Task: estimate the r2SCAN result for Mg$_2$ZrIr in F$\bar{4}$3m.
Answer: interband ε2 (0.5 eV) 34, interband ε2 (0.75 eV) 22, interband ε2 (1 eV) 11, interband ε2 (1.25 eV) 6.9, interband ε2 (1.5 eV) 10 and interband ε2 (2 eV) 21

Task: estimate the r2SCAN+rVV10 result for MgSb$_4$Te$_7$ in P$\bar{3}$m1.
Answer: bulk over shear modulus 1.64, longitudinal sound speed 3.12 km/s, transverse sound speed 1.81 km/s, mean sound speed 2.01 km/s, Debye temperature 188 K and minimum lattice thermal conductivity 0.37 W/(m K)